DFT results

PBE predicts that a neutral native tungsten interstitial (Wᵢ) in tungsten trioxide (WO₃) (No. 123) (-1% biaxial strain in the (001) plane, 32-atom supercell) (remark: doubtful: the moment doesn't fit the electron count, so bands are partly filled on this k-mesh) has a net spin moment of the cell of 2.965 μB and a largest spin moment on one atom of 1.824 μB.
r²SCAN predicts that a neutral germanium antisite on the silicon site (GeSi) (site 3 of 3) in SiGe (No. 12) (36-atom supercell, Ge-rich conditions) has a formation energy of 0.02 eV.
PBEsol gives a (110) film of RuNiSi2 (about 8 Å thick, with Ir for the outermost Ru) a work function of 5.00 eV.
MS2 predicts that a sheet of Al3In2GaSe6 has a theoretical band gap of 2.30 eV.
rSCAN predicts that a two-dimensional crystal of Hf₄SeS₃Te₄ (remark: doubtful: so small a gap may close between the k-points) has a theoretical band gap of 0.02 eV.
PET-OMat-S (machine-learned potential) gives niobium at the tantalum position (NbTa) (next to 3 C) in Ta₄CN (No. 164) (1/16 substitution) a substitution energy of 0.19 eV.
LDA gives a neutral vacant tellurium site (VTe) (6-fold site) in antimony telluride (Sb₂Te₃) (No. 166) (35-atom supercell, Sb-rich conditions) (remark: doubtful: it includes the strain energy of another functional's geometry) a formation energy of 1.88 eV.
PBE gives the (010) surface of Ti2SiGe (C2/m) (7.3 Å film) a density of states within about 0.2 eV of the Fermi level of 0.832 states/eV per atom.
optB88-vdW predicts that Mg2GeSiN4 (Pc) has a hole mass (harmonic mean over directions) of 1.596 m_e.
PBEsol predicts that SrAl₄ (No. 139) has a density of states within about 0.4 eV of the Fermi level of 0.303 states/eV per atom.
MACE-MPA-0 (machine-learned potential) gives Cs₅Rb₆NaO₁₂ (No. 25) (remark: doubtful: the cell and its end members may not have kept one structure) an energy of mixing from CsRbO2 and RbNaO2 in the Pmmn structure of 10.87 meV/atom.
PBE gives a sheet of VTeSe a density of states within about 0.4 eV of the Fermi level of 0.482 states/eV per atom, a spin polarisation near the Fermi level of -17.38 % and a largest spin moment on one atom of 0.790 μB.
PET-OMat-S (machine-learned potential) gives indium at the silicon position (InSi) in Ni₂GeSi (No. 11) (1/8 substitution) a substitution energy of 1.10 eV.
PET-OMAD-S+D3(BJ) (machine-learned potential) gives ScSbTe₃ (No. 10) a volume of 28.4 Å³ per atom.
PBEsol gives PdNiSi₂ (No. 11) a formation energy of -0.58 eV per atom.
LDA predicts that the (11-20) surface of Ni2Al5 (R-3m) (4.2 Å film) (remark: doubtful) has a density of states within about 0.2 eV of the Fermi level of 0.617 states/eV per atom.
PBEsol gives TaC (P63/mmc) a density of states within about 0.4 eV of the Fermi level of 0.381 states/eV per atom.
PBE gives indium at the zinc position (InZn) (site 1 of 3) in MgZn₃O₄ (No. 156) (x_In = 16.7%) (remark: doubtful) a net spin moment of the cell of 0.120 μB and a largest spin moment on one atom of 0.029 μB.
LDA predicts that Zr2V3Fe (R-3m) has a density of states within about 0.4 eV of the Fermi level of 0.998 states/eV per atom.
GFN1-xTB (tight binding) predicts that ZrTiS4 (P21212) has a bulk modulus of 76 GPa.
PBE gives Ti₄Si₃Ge (No. 69) (remark: doubtful: it includes the strain energy of another functional's geometry) a formation energy of -0.50 eV per atom.
PBEsol gives a neutral Sc vacancy (site 2 of 2) in Sc4InN5 (R-3m) (30-atom cell) (remark: doubtful) a net spin moment of the cell of 0.948 μB.
SevenNet-0 (machine-learned potential) gives arsenic at the silicon position (AsSi) in fluorite-type cobalt disilicide (No. 225) (1/16 substitution) a substitution energy of 0.32 eV.
PET-OMAD-S (machine-learned potential) gives bismuth at the silicon position (BiSi) in Ge₇Si (No. 156) (1/4 substitution) a substitution energy of 1.02 eV.